When a parallel bilayer of GaSe-type AlSe on GaSe in AbbA CaaC stacking (stacking notation starts at the bottom, capitals mark anions, common in-plane lattice imposed on the layers) is calculated with HSE06 on r2SCAN+rVV10 geometries (remark: not checked against measurements), the calculated bandgap is 2.29 eV.

We ran r2SCAN ΔSCF on r2SCAN+rVV10 geometries on a C atom (in C12H10Co2O6; bonded to H, 2 C and 2 Co) of reacted dicobalt hexacarbonyl tert-butylacetylene (rearranged) on bare, unpassivated (10-10) AlN (adsorption density 0.59 nm⁻²) (remark: not checked against measurements; other products may be lower) and found that its initial-state part of the C 1s shift (relative to C bonded to H, C and 2 Co in gaseous CCTBA) is 0.92 eV.

We ran r2SCAN with HSE06 band edges on selenium at the fluorine position in rhombohedral yttrium oxyfluoride (R-3m) (remark: such peaks were too low in GaN; this method missed its lab check on levels) and found that its PL peak position for radiative electron capture by the 0 charge state is 2.97 eV.

We ran ωB97M-V/SMD//B3LYP-D4 on the intermediate in the aqueous cleavage of the In-P bond of In(OH)2(H2O)-PH2 (a cluster model of InP) by water (6 further explicit waters, in pure water, hydrolysis; at this point: with the bond whole and no new group other than water on the metal) and found that its WBI(In–P_leaving) is 0.44, its IAO charge on the central In atom is 1.47 e and its IAO partial charge of the leaving phosphorus atom is 0.20 e.